First-principles data

ωB97M-V//ωB97X-D3(BJ) run on the gas-phase dissociative ionization e⁻ + InH2(OH2) → InH2 + H2O⁺ + 2 e⁻ (remark: not checked against measurements) finished: thermochemical threshold Eth(0 K) = 12.83 eV
DD-PBE0 run on O vacancy holding two H in amorphous Ga2O3, mean over sites (remark: a learned potential made the glass; not checked against measurements) finished: (2+/0) charge transition level below the CBM = 0.75 eV, EC − ε(+2/0) after any downhill hop in each charge state = 0.84 eV